First-principles data

initially pristine α-Al<sub>2</sub>O<sub>3</sub>(1-102) after substitution of 2 F for each of 6.6 O atoms per nm², surface area of 1.22 nm² per cell | r2SCAN+rVV10 (remark: a rebuilt layer, which a real surface needn't reach; from a provisional projection) | baseline mean ICOHP per surviving Al–O back bond, prior to modification, surface Al that goes on to bond 2 added F: -4.66 eV | back-bond strength as mean ICOHP after modification, intact Al–O bonds of surface Al bonded to 2 added F: -4.58 eV
N vacancy close to the Si(111)/Si<sub>3</sub>N<sub>4</sub> interface, a-Si<sub>3</sub>N<sub>4</sub>, 5.4 Å from interface 1, 3-Si-bonded site, E<sub>F</sub> at Si VBM, chemical potential from the N<sub>2</sub> molecule | HISS (remark: one site in one model; not checked against measurements) | formation energy (q = +1): 2.91 eV | formation energy (q = 0): 4.37 eV
wurtzite GaN, (As<sub>N</sub> + F<sub>N</sub>) complex, charge +1, spin 1/2, about C1 symmetry, nucleus: As with 4 Ga at 2.27 to 2.31 Å, part of the defect, 2.28 Å from the atom with the most spin | PBEsol on HSE06 geometries (remark: this charge is never the stable one; the isotropic part lacks core polarization; in a test radical the isotropic part was over 25% off the all-electron value) | isotropic part of the ⁷⁵As hyperfine interaction: 27.4 MHz | b(⁷⁵As) (anisotropic hf term, A∥ = a + 2b): 11.6 MHz
hydroxylated hexagonal La<sub>2</sub>O<sub>3</sub>(0001) (10.0 OH nm⁻²), reaction O-Ta(NMe2)4* + H2O → O-Ta(NMe2)3(OH)* + HNMe2 (co-reactant's ligand exchange; following O-H* + Ta(NMe2)5 → O-Ta(NMe2)4* + HNMe2; the grafted Ta is bonded to one O of the surface), A = 1.20 nm² per surface cell | rev-vdW-DF2//r2SCAN+rVV10 (remark: not checked against measurements) | E<sub>ads</sub> before reaction (negative = bound): -0.79 eV | reaction energy after desorption of the gaseous product, relative to the separated reactants: -0.46 eV | energy of the separated products relative to the separated reactants, at the best site found: -1.14 eV | E<sub>rxn</sub> with the gaseous product still adsorbed, relative to the separated reactants: -0.94 eV | E<sub>des</sub> (product): 0.47 eV
4H-SiC, (Ga<sub>Si</sub> + Sc<sub>Si</sub>) complex, most stable geometry for each charge state | HSEsol (remark: not checked against measurements) | relaxation volume at charge -1, Fermi level at the top of the valence band: 13.0 Å3 | defect relaxation volume in charge state -1 at E<sub>F</sub> = E<sub>CBM</sub>: 12.6 Å3 | biaxial strain coefficient of the formation energy ((001) plane, tensile strain positive) in charge state -1, Fermi energy at the valence-band maximum: -387 meV/% | strain derivative of the defect formation energy for uniaxial stress along [100] (tensile strain positive), charge state -1, E<sub>F</sub> at the VBM, minimum over defect orientations: -159 meV/% | strain coefficient of the formation energy (tension positive) for uniaxial loading along [100] with free lateral relaxation, most positive over orientations, charge -1, Fermi level at E<sub>V</sub>: -149 meV/%
GaSb (F-43m) with Cd on 3.12% of the Ga sites (5.5×10²⁰ cm⁻³), periodic array of neutral dopants, at the undoped r2SCAN+rVV10 lattice, no spin-orbit coupling | TASK on r2SCAN geometries (remark: not checked against measurements) | Fermi level depth below the valence band maximum (undoped host, rigid-band approximation, same hole concentration): 0.272 eV | D(E<sub>F</sub>) for rigid bands of the pure host at matched hole density: 3.2e+21 per eV per cm³
4H-SiC(11-20)/SiO<sub>2</sub> interface structure, Si atom (bonded to 3 O at 1.61 to 1.63 Å and 1 Si at 2.49 Å; 1.4 Å from the defect's centre; 4.6 Å into the amorphous SiO2 from the interface) at an O vacancy (charge 0; 3.9 Å into the amorphous SiO2 from the interface) in a stack | HSE06 ΔSCF (remark: atoms' shifts narrowly missed their lab check; one small model of the interface; the frozen core made Si's shifts 12% too large in test molecules; includes this model's interface dipole) | shift in the silicon 2p core-electron binding energy from its mean inside the pristine 4H-SiC: 1.86 eV
HCOOH(ads) → COOH(ads) + H(ads) on MeCp-covered Ir(211) (1.6 MeCp/nm²), in-plane cell area 1.82 nm² | r2SCAN+rVV10//rev-vdW-DF2 (remark: the same calculation in rev-vdW-DF2 missed its lab check on clean surfaces' barriers) | intrinsic activation energy of the surface step, from the adsorbed reactant: 0.09 eV | E<sub>a</sub>,rev (from separately adsorbed products): 1.29 eV
h-BN, (O<sub>N</sub> + Vac<sub>B</sub>) complex, at the measured lattice, charge -1, spin 1/2, about C2v symmetry, nucleus: B with 3 N at 1.40 to 1.49 Å, 1.4 Å from the atom with the most spin, mean of 2 alike | PBEsol on HSE06 geometries | a<sub>iso</sub>(¹¹B): 11.0 MHz | dipolar hyperfine coupling T of ¹¹B (A∥ = a<sub>iso</sub> + 2T): 4.93 MHz | ¹¹B quadrupolar coupling constant C<sub>Q</sub>: 3.15 MHz | N↑ − N↓ in the atom's Voronoi cell: 0.015 electrons
interstitial H in amorphous SnO2, 156-atom sample no. 3, Fermi level at the conduction band minimum, against ½H2 | HSE06 (relaxed in HSE06) (remark: a learned potential made the glass; the activation energy is too high, to judge by measurements on In-Ga-Zn oxides) | formation plus migration energy for long-range diffusion, from the lowest-energy site, charge state +1: -0.58 eV
OH/H-terminated Ge(100)-(2×1) (one of each per dimer, all OH on the same side of the dimer row), Cl atom (bonded to Mo; one of 2 alike) of intact adsorbed MoO2Cl2, θ = 0.78 nm⁻² | r2SCAN+rVV10 | bond distance R(Cl–Mo): 2.33 Å | Δz above the uppermost heavy atom of the adsorbate-free surface: 1.9 Å
amorphous Ga-Zn oxide (Ga:Zn = 1:5), O atom (bonded to 1 Ga and 3 Zn; 3.32 Å from the defect) at an O vacancy (charge 0; the missing O was bonded to 4 Zn; nearest metals Zn at 1.6 Å, Zn at 1.7 Å, Zn at 1.7 Å, Zn at 2.0 Å and Zn at 3.1 Å) | LAK on r2SCAN geometries (remark: such values missed their lab check; a learned potential made the glass) | C_Q (e²qQ/h) of ¹⁷O: 3.04 MHz
monoclinic HfO<sub>2</sub> (space group #14), (Sc<sub>Hf</sub> + Cu<sub>i</sub>) complex, charge -1, spin 1/2, about C1 symmetry, nucleus: Hf with 7 O at 2.09 to 2.30 Å and 1 Cu at 2.58 Å, 2.58 Å from the atom with the most spin | HSE (remark: hardly checked against measurements for such a metal; this charge is never the stable one; the orbital term is left out, and may be large; the isotropic part lacks core polarization) | smallest-magnitude principal value of the ¹⁷⁷Hf hyperfine tensor: 19.0 MHz | ¹⁷⁷Hf A-tensor eigenvalue of intermediate magnitude: 22.6 MHz | principal component of A(¹⁷⁷Hf) with the largest absolute value: 46.4 MHz
clean Cu(111) surface, surface Cu atom (bonded to 3 Cu, and to C of the adsorbate; 1.9 Å above the adsorbate-free surface's top heavy atom) beside the adsorbed product of the step AlMe* → Al* + Me* (earlier: AlMe3 monomer dissociates at its bond to Me, then the fragment gives Me to the face), θ = 1.14 nm⁻² | r2SCAN on r2SCAN+rVV10 geometries (remark: the product may have lower forms) | ground-state partial charge on Cu from Bader analysis: 0.19 e | Bader charge on core-ionised Cu, counting the hole's positive charge: 0.65 e
baddeleyite (ZrO<sub>2</sub>), (C<sub>O</sub> + Sr<sub>Zr</sub>) complex, charge 0, on the O site with 3 Zr at 2.05 to 2.16 Å, atom: Sr with 6 O at 2.29 to 2.56 Å and 1 C at 2.76 Å, part of the defect | r2SCAN ΔSCF (remark: such values missed their lab check, which had only other elements) | ΔE<sub>B</sub>(Sr 3d) relative to Sr_Zr (q = -2): 1.10 eV | initial-state Sr 3d binding-energy shift with respect to the Sr_Zr defect with charge -2: 1.11 eV | core-hole screening contribution to the Sr 3d binding-energy shift with respect to substitutional Sr_Zr with charge -2: -0.01 eV
wurtzite AlN (space group #186), (Hf<sub>Al</sub> + H<sub>i</sub>) complex, charge 0, atom: N with 4 Al at 1.91 to 1.94 Å, 3.0 Å from the defect | r²SCAN | ground-state q<sub>Bader</sub>(N): -2.39 e | shift in the QTAIM atomic charge of N from its value in the defect-free crystal: 0.01 e
a-In-Ga-Zn-O (In:Ga:Zn = 1:3:2) containing an H_i defect, E<sub>F</sub> = E<sub>CBM</sub>, μ = ½E(H<sub>2</sub>) | DD-PBE0 (remark: a learned potential made the glass; the activation energy is too high, to judge by measurements) | standard deviation across samples of the minimum formation energy plus long-range diffusion barrier, charge +1: 0.05 eV
C substituting for O, with H added, near the a-Al<sub>2</sub>O<sub>3</sub>/a-In<sub>3</sub>GaZn<sub>2</sub>O<sub>8</sub> interface, within non-crystalline In<sub>3</sub>GaZn<sub>2</sub>O<sub>8</sub>, 5.3 Å from interface no. 1 | HSE (remark: one site in one model; includes a wider rearrangement of the stack; an unsure charge correction; the passivant doesn't stay bonded at the defect; its depth differs with its charge; not checked against measurements) | energy of reaction for passivation, atoms referenced to H<sub>2</sub> molecules, Fermi energy at midgap of a-In<sub>3</sub>GaZn<sub>2</sub>O<sub>8</sub> (negative = exothermic): -1.86 eV
Ta substituting for one Si atom at a depth of 5.4 Å in Sc-terminated ScSi(010), lattice parameters c < a < b | RPBE on rescaled rev-vdW-DF2 geometries (remark: the same calculation in rev-vdW-DF2 missed its lab check on pure metals; run without spin, though it may be magnetic) | substitution energy of Ta for Si relative to bulk Ta and bulk Si: 3.76 eV
2H-WSe2 (space group P63/mmc), vacancy of Se next to interstitial H, 2H polytype, at the measured lattice, charge 0, Cs symmetry, local vibrational mode: the 3rd highest of 3, a bend or wag of H across its bonds to W and W | r²SCAN | ν<sub>harm</sub>: 427 cm⁻¹
Si3N4 (space group P31c), α-Si3N4-type structure, in tension along [10-10], other stresses relaxed | r²SCAN (remark: on a coarse k-mesh that may miss the band edges) | E<sub>g</sub> at σ<sub>max</sub>(r2SCAN): 1.92 eV
ZnO:Li,Y (4.17 and 4.17 cat%, respectively), layered hexagonal structure with the layers fixed flat, no applied stress, one SQS realization with cell contents Zn<sub>44</sub>Li<sub>2</sub>Y<sub>2</sub>O<sub>48</sub> | r²SCAN (remark: the same calculation in HSE06 missed its lab check) | calculated electronic band gap (counting any defect levels): 1.50 eV
TiN (space group #225), (100) cleavage with Cr replacing Ti atoms at the fracture plane, Cr sheet, 2.79 per nm² or 1 per 4 primitive cells of the plane, charge-balanced cell, separation between atomic planes 2.12 Å apart, outermost atoms Ti and N on either side | RPBE on rescaled r2SCAN geometries (remark: not checked against measurements) | change in the work of rigid separation from the pure host value, per chromium atom: -0.39 eV | ideal cleavage strength (rigid separation, estimated at the opening where the r2SCAN stress peaks): 26.5 GPa | relative change in cohesive strength vs. the pure crystal (estimated at the r2SCAN peak-stress separation): -1.7 %
Si(110) surface with all other sites capped by H, band of the wag of GeH2 bonded to Ge and Si (mixed with the bend of SiH bonded to three Si; one mode per cell) at the reacting site after the step Ge2H6(g) → Ge2H5* + H* (at two bonded surface atoms (bare Si and bare Si)), in-plane cell area of 1.3 nm² | r2SCAN+rVV10 (remark: the product may have lower forms) | ν̃_harm: 620 cm⁻¹ | ω<sub>harm</sub> (D in place of H): 453 cm⁻¹
AlAs(110) slab, otherwise clean, reaction SH* → S* + H* (decomposition of an adsorbed fragment; the group's H moves to a surface As atom that is three or more bonds from its site, and its S atom bonds to a surface Al atom that is two bonds from its site) at two bonded surface atoms (Al-SH and As-H), in-plane supercell area of 1.36 nm² | RPBE//r2SCAN+rVV10 (remark: not checked against measurements) | reaction energy (to the product, at the best site found): 0.62 eV
Ta(N(CH<sub>3</sub>)<sub>2</sub>)5 + Si<sub>2</sub>H<sub>6</sub> → TaH(N(CH<sub>3</sub>)<sub>2</sub>)4 + CH<sub>3</sub>N(CH<sub>3</sub>)SiH<sub>2</sub>SiH<sub>3</sub> (gas phase) | transition-state theory with Eckart tunneling on r2SCAN-D4//ωB97X-D3(BJ) (remark: not checked against measurements) | log10 of the bimolecular rate constant in cm³/(molecule·s) at 100 °C (high-pressure limit): -22.0 | log10 of the bimolecular rate constant in cm³/(molecule·s) at 200 °C (high-pressure limit): -20.7 | log10 of the bimolecular rate constant in cm³/(molecule·s) at 300 °C (high-pressure limit): -19.8 | log10 of the bimolecular rate constant in cm³/(molecule·s) at 400 °C (high-pressure limit): -19.2
initially bare Si-Co-Si-trilayer-terminated CoSi<sub>2</sub>(111) after adsorption of 12.8 S per nm², surface area of 1.10 nm² per cell | RPBE//r2SCAN+rVV10 (remark: a rebuilt layer, which a real surface needn't reach) | electron work function: 5.33 eV | work function change relative to the unmodified surface: 0.29 eV
rock salt Zn0.67Mg0.33O with Li on 4.17% of the cation sites and compensating vacancies on 2.08% of the O sites, stress-free, one quasi-random Zn30Mg16Li2O47 cell | r2SCAN+rVV10 | volume/cation: 18.92 Å3
GaSb-I, Re<sub>Ga</sub>, under the most favourable growth conditions for the dopant, Δμ_Re = 0 eV and Δμ_Ga = -0.42 eV relative to the elemental phases | r2SCAN+rVV10 with HSE06 band edges (remark: an unsure finite-size correction; the defect may not keep this charge in a larger cell; not checked against measurements) | formation energy (charge -2, Fermi level at VBM): 5.00 eV | formation energy (charge -3, Fermi level at VBM): 6.61 eV
(111) facet of CaF<sub>2</sub>, ligand transfer F* + SiHCl(CH3)2 → Cl* + SiHF(CH3)2, which hands Cl to a top Ca atom (originally bonded to 7 F), surface area of 1.52 nm² per cell | rev-vdW-DF2//r2SCAN+rVV10 (remark: not checked against measurements) | E<sub>ads</sub> before reaction (negative = bound): -0.33 eV | ΔE<sub>r</sub> from isolated reactants to desorbed products: -0.47 eV | energy change from the separated reactants to the products as adsorbed, desorption not included: -0.82 eV | reaction energy of the product desorption step: 0.35 eV
Hf<sub>0.5</sub>Zr<sub>0.5</sub>O<sub>2</sub>:Eu (Pca2₁, 6.25% cation-site substitution, 1.56% of O sites vacant for charge balance), zero external stress, one special quasi-random Hf<sub>15</sub>Zr<sub>15</sub>Eu<sub>2</sub>O<sub>63</sub> cell, domain-wall-free switching with interchange of the spacer and polar layers | GGA-PBEsol (remark: not checked against measurements) | energy barrier for polarization reversal: 46.2 meV per formula unit | ΔE between final and initial polarization states, E<sub>final</sub> − E<sub>initial</sub>, with dopants kept on their original sites: 19.1 meV per formula unit | c-axis spontaneous polarization, half the polarization change on switching: 48.6 μC/cm²
Ru<sub>2</sub>Al<sub>3</sub> (space group #139), Sb<sub>Ru</sub> | optB86b-vdW on r2SCAN geometries (remark: not checked against measurements) | dissolution energy of Sb with elemental bulk Sb and Ru as reference states: 3.15 eV